Within LDA, rhombohedral Al1 In4 P1 Sb4 (R3m, rhombohedral) is found to have a density of states within about 0.2 eV of the Fermi level of 0.051 states/eV per atom.
Within r²SCAN, HfPd5 (Cmmm) is found to have a density of states within about 0.2 eV of the Fermi level of 0.350 states/eV per atom.
Within PBEsol, hexagonal Mn (P63/mmc, hexagonal) is found to have a density of states within about 0.2 eV of the Fermi level of 1.319 states/eV per atom.
Within PBEsol, orthorhombic Cr1 Ni1 W1 (Imma, orthorhombic) is found to have a density of states within about 0.2 eV of the Fermi level of 1.123 states/eV per atom.
Within HISS, monoclinic Al3 Si2 Y2 (C2/m, monoclinic) ((100) plane strained biaxially by -1.2%) is found to have a density of states within about 0.2 eV of the Fermi level of 0.243 states/eV per atom.
cubic Mn1 Pd1 Pt1 Sn1 (F-43m, cubic) (P = 4 GPa) was studied in WC, where its density of states within about 0.2 eV of the Fermi level equals 0.478 states/eV per atom, its mean Fermi velocity equals 6.243 10⁵ m/s, its spin polarisation near the Fermi level equals -21.09 % and its largest spin moment on one atom equals 3.658 μB.
Li4FeN2 (Immm) was studied in r²SCAN+rVV10, where its density of states within about 0.2 eV of the Fermi level equals 0.347 states/eV per atom, its spin polarisation near the Fermi level equals 62.34 % and its largest spin moment on one atom equals 2.284 μB.
rhombohedral Mg1 Sb2 Sn2 (R-3m, rhombohedral) was studied in r²SCAN+D3(BJ), where its density of states within about 0.2 eV of the Fermi level equals 0.247 states/eV per atom.
Within SG4, tetragonal Ag1 As1 Cu2 Se4 (I-42m, tetragonal) (lattice fixed to that of AgCu2SbSe4) is found to have a density of states within about 0.2 eV of the Fermi level of 0.260 states/eV per atom.
Within r²SCAN, tetragonal Mo1 Ru2 Ti1 (P4/mmm, tetragonal) ((100) plane strained biaxially by +0.8%) (remark: doubtful: the average over energy may be far from the value at the Fermi level itself, and can even change the other way) is found to have a density of states within about 0.2 eV of the Fermi level of 0.712 states/eV per atom.
rhombohedral Mn2 Mo1 Ni1 O6 (R3, rhombohedral) was studied in AM05, where its density of states within about 0.2 eV of the Fermi level equals 0.484 states/eV per atom, its spin polarisation near the Fermi level equals -64.00 % and its largest spin moment on one atom equals 4.033 μB.
Within MS-PBEl, orthorhombic As4 La5 P1 (Immm, orthorhombic) is found to have a density of states within about 0.2 eV of the Fermi level of 0.056 states/eV per atom.
TiP-type HfAs was studied in SCAN, where its density of states within about 0.2 eV of the Fermi level equals 0.267 states/eV per atom.
Within HSEsol, monoclinic S6 Sn1 Ta1 Zr1 (Cm, monoclinic) is found to have a density of states within about 0.2 eV of the Fermi level of 0.201 states/eV per atom.
Within HSE06, monoclinic Hg1 Pb2 Sn1 Te4 (P2/m, monoclinic) is found to have a density of states within about 0.2 eV of the Fermi level of 0.140 states/eV per atom.
Within LDA, tetragonal Mn5 Ta4 V1 (P4/mmm, tetragonal) ((001) plane strained biaxially by +2%) is found to have a density of states within about 0.2 eV of the Fermi level of 0.365 states/eV per atom.
Within vdW-DF2, orthorhombic Fe1 Ge4 La2 Rh1 (Amm2, orthorhombic) ((010) plane strained biaxially by +1.5%) (remark: doubtful: the average over energy may be far from the value at the Fermi level itself, and can even change the other way) is found to have a density of states within about 0.2 eV of the Fermi level of 0.504 states/eV per atom.
orthorhombic Ga1 Y1 Zn1 (Imm2, orthorhombic) was studied in N12, where its density of states within about 0.2 eV of the Fermi level equals 0.591 states/eV per atom.
Within BEEF-vdW, SbTe3 (Cmcm) is found to have a density of states within about 0.2 eV of the Fermi level of 0.529 states/eV per atom.
rhombohedral Ag2 Ca1 Li2 Sb2 (R-3m, rhombohedral) was studied in HSE06, where its density of states within about 0.2 eV of the Fermi level equals 0.083 states/eV per atom.
trigonal Br1 Mg1 O6 Tl1 (P312, trigonal) was studied in PBEsol, where its density of states within about 0.2 eV of the Fermi level equals 0.500 states/eV per atom, its shear modulus (Hill average) equals 43.86 GPa, its Young's modulus (Hill average) equals 117.2 GPa, its elastic constant C11 equals 216.4 GPa, its elastic constant C12 equals 101.2 GPa and its elastic constant C13 equals 70.20 GPa.
monoclinic Ir1 Na4 S4 (C2/m, monoclinic) was studied in HSE06 (remark: not the ground state), where its density of states within about 0.2 eV of the Fermi level equals 0.067 states/eV per atom, its spin polarisation near the Fermi level equals -99.96 % and its largest spin moment on one atom equals 1.441 μB.
Within SCAN+rVV10, rhombohedral Bi1 Ga1 In4 P4 (R3m, rhombohedral) ((0001) plane strained biaxially by -3%) is found to have a density of states within about 0.2 eV of the Fermi level of 0.175 states/eV per atom.
Within PBEsol+SOC, hexagonal Au4 Pt1 Sr1 (P-6m2, hexagonal) is found to have a density of states within about 0.2 eV of the Fermi level of 0.266 states/eV per atom.